Computed values

At the DFT-PBEsol level, SnCdSeTe (P3m1) shows a ΔEf of -0.3 eV per atom.
At the WC level, Mg2HfTiO6 (Pmm2) (remark: doubtful: it includes the strain energy of another functional's geometry) shows a ΔEf of -2.8 eV per atom.